| Formula | Space group | Theory | Result |
|---|---|---|---|
| Rb<sub>2</sub>SrYbAs<sub>2</sub> | P-4m2 | r2SCAN+rVV10 | formation energy -0.96 eV atom⁻¹ |
| Mg<sub>2</sub>Cu<sub>2</sub>Al | Immm | r2SCAN | position of the reflectivity dip 570 nm; dip reflectance 58 % |